DFT results

Q: What does r2SCAN meta-GGA give for Hf$_4$N$_4$Sn$_3$Zr$_2$ (P3m1, no. 156)?
A: The bulk modulus is 161 GPa.

Q: What does r2SCAN+rVV10 give for Os3IrGaSi3 (R3)?
A: The bulk modulus is 229 GPa.

Task: estimate the r2SCAN+U result for AcO$_3$Ru (Pnma, no. 62).
Answer: bulk modulus 172 GPa

Task: estimate the r2SCAN meta-GGA result for Ge$_2$Ru$_4$SiSn (P1, no. 1).
Answer: bulk modulus 185 GPa